{"compound": "Ba3AlS4Cl", "space_group": "Pnma", "method": "hybrid DFT (HSE06)", "calculated direct gap E_g^dir [eV]": 4.37, "calculated E_g^SOC [eV]": 4.23}
{"compound": "monoclinic rhenium trioxyfluoride", "space_group": "P2/c, no. 13", "method": "hybrid DFT (HSE06)", "calculated direct gap E_g^dir [eV]": 4.57, "calculated E_g^SOC [eV]": 4.48, "calculated spin-orbit-corrected direct band-gap energy [eV]": 4.53}
{"compound": "monoclinic CuCaN", "space_group": "C2/c, no. 15", "method": "hybrid DFT (HSE06)", "calculated direct gap E_g^dir [eV]": 1.51, "calculated E_g^SOC [eV]": 1.50}
{"compound": "Na2NdSmS4", "space_group": "P2/m", "method": "DFT (r2SCAN)", "remark": "4f levels left out", "calculated direct gap E_g^dir [eV]": 2.56}